{"formula": "NbB₂(0001) on top of SrTa₂O₆(100)", "xc": "r²SCAN+rVV10", "remark": "this method failed a lab check: work of separation", "work of separation [J/m²]": 1.75}
{"formula": "Pm-3m AuZn(110) on I4/mmm Li2CN2(213)", "xc": "r²SCAN+rVV10", "remark": "this method failed a lab check: work of separation", "work of separation [J/m²]": 0.555}
{"formula": "Pd₅B₂(100) on top of GaP(110)", "xc": "r²SCAN+rVV10", "remark": "this method failed a lab check: work of separation", "work of separation [J/m²]": 1.87}
{"formula": "Al(100) on top of CaTi₂O₄(001)", "xc": "r²SCAN+rVV10", "work of separation [J/m²]": 1.50, "shortest distance across [Å]": 1.80, "contact potential [eV]": 1.55}
{"formula": "SrSn(010) on top of ScPO₄(110)", "xc": "r²SCAN+rVV10", "remark": "this method failed a lab check: work of separation", "work of separation [J/m²]": 0.898}
{"formula": "HfSi₂(010) on top of body-centered cubic W(110), coincidence cell 3", "xc": "r²SCAN+rVV10", "work of separation [J/m²]": 5.36, "shortest distance across [Å]": 2.43, "contact potential [eV]": -0.599}
{"formula": "GaP(110) on top of hexagonal GaN(10-10), coincidence cell 2", "xc": "r²SCAN+rVV10", "work of separation [J/m²]": 1.88, "shortest distance across [Å]": 1.98, "interface dipole [eV]": 0.265}
{"formula": "RbTmO₂(10-14) on top of tetragonal GeO₂(110)", "xc": "r²SCAN+rVV10", "work of separation [J/m²]": 1.21, "shortest distance across [Å]": 1.76, "interface dipole [eV]": -3.56}
{"formula": "ZnGa₂O₄(111) on top of InS(101)", "xc": "r²SCAN+rVV10", "work of separation [J/m²]": 1.85, "shortest distance across [Å]": 2.14, "interface dipole [eV]": -1.23}
{"formula": "ZnCl₂(100) on top of GdVO₄(100)", "xc": "r²SCAN+rVV10", "work of separation [J/m²]": 0.923, "shortest distance across [Å]": 1.91, "interface dipole [eV]": 0.625}
{"formula": "BaPd(010) on top of BAs(110)", "xc": "r²SCAN+rVV10", "remark": "this method failed a lab check: work of separation", "work of separation [J/m²]": 1.11}
{"formula": "InAs(110) on top of ZnGa₂O₄(110)", "xc": "r²SCAN+rVV10", "work of separation [J/m²]": 1.12, "shortest distance across [Å]": 2.16, "interface dipole [eV]": -0.615}